{"formula": "GaS", "case": "sheet, on the lattice of GaSe", "xc": "LDA", "lowest optical-branch frequency at the BZ center (negative for an imaginary mode) [cm-1]": 67.14}
{"formula": "AlB2-type hafnium diboride", "case": "+2.4% biaxial strain in the (0001) plane", "xc": "PW91", "lowest optical-branch frequency at the BZ center (negative for an imaginary mode) [cm-1]": 421.6}
{"formula": "PbGeSiS₆", "sg": "#3", "xc": "SevenNet-l3i5 (machine-learned potential)", "lowest optical-branch frequency at the BZ center (negative for an imaginary mode) [cm-1]": -60.38}
{"formula": "Mg2TiSiO6", "sg": "R3", "case": "+3% uniaxial strain along [0001]", "xc": "rigid-ion Morse (force field)", "lowest optical-branch frequency at the BZ center (negative for an imaginary mode) [cm-1]": 181.4}
{"formula": "Pb₂HfTiO₆", "sg": "#99", "xc": "PBE", "lowest optical-branch frequency at the BZ center (negative for an imaginary mode) [cm-1]": -63.06, "⟨ε_∞⟩": 6.447, "mean long-wavelength refractive index": 2.539, "Δn (n_e − n_o)": -0.095}
{"formula": "Rb₄TiSe₄", "sg": "#215", "case": "on the lattice of Cs4TiSe4", "xc": "PBEsol", "lowest optical-branch frequency at the BZ center (negative for an imaginary mode) [cm-1]": 26.39, "⟨ε_∞⟩": 3.665}
{"formula": "Ti3Cu2Ag", "sg": "Pmmn", "xc": "MACE-MPA-0 (machine-learned potential)", "lowest optical-branch frequency at the BZ center (negative for an imaginary mode) [cm-1]": 82.09}
{"formula": "Zn₃SSe₂", "sg": "#119", "case": "-3% uniaxial strain along [001]", "xc": "Stillinger-Weber (force field)", "lowest optical-branch frequency at the BZ center (negative for an imaginary mode) [cm-1]": 93.18}